DFT results

## Cl_O in a-InGaZnO4 (cooling rate 270 K/ps), at an O site originally bonded to Ga at 1.82 Å, In at 2.14 Å, In at 2.32 Å
HISS results
remark: a learned potential made the glass; not checked against measurements; one site in one model; includes a lasting rearrangement of the glass
reaction energy of filling the O vacancy (negative if favourable) (from ½Cl2, charge 0 when empty and +1 when filled, Fermi level at the conduction band minimum): -1.83 eV
reaction energy of filling the O vacancy (negative if favourable) (from ½Cl2, charge +2 when empty and +1 when filled, Fermi level at the conduction band minimum): -2.36 eV